r²SCAN+rVV10 run on C4H18CaCl2O8 in C2/c finished: elastic shear modulus = 9.1 GPa, Young's modulus = 24.0 GPa, Poisson's ratio (μ) = 0.32, density = 1.70 g/cc, B = 19.9 GPa, Ranganathan–Ostoja-Starzewski anisotropy index = 1.6
r2SCAN run on Rh4CuZn5 intermetallic in P4/mmm finished: elastic shear modulus = 75.7 GPa, Young's modulus = 199 GPa, Poisson's ratio (μ) = 0.31, density = 10.1 g/cc, B = 179 GPa, Ranganathan–Ostoja-Starzewski anisotropy index = 0.95
r2SCAN run on BaMg2AgGe (barium magnesium silver germanide) in I4mm finished: elastic shear modulus = 26.2 GPa, Young's modulus = 65.9 GPa, Poisson's ratio (μ) = 0.26, density = 4.76 g/cc, B = 45.0 GPa, Ranganathan–Ostoja-Starzewski anisotropy index = 0.28
r2SCAN run on Fe2NbSn intermetallic in Fm-3m finished: elastic shear modulus = 84.4 GPa, Young's modulus = 214 GPa, Poisson's ratio (μ) = 0.27, density = 8.99 g/cc, B = 152 GPa, Ranganathan–Ostoja-Starzewski anisotropy index = 0.30